First-principles data

Q: What does r²SCAN+rVV10 give for B$_{2}$AsP (Pca2$_{1}$)?
A: The V/N is 13 A^3/atom.

Q: What does r²SCAN+rVV10 give for LiTaIrGa (F-43m)?
A: The mass per unit volume is 13.16 g/cm^3 and the energy of cohesion is 5.79 eV/atom.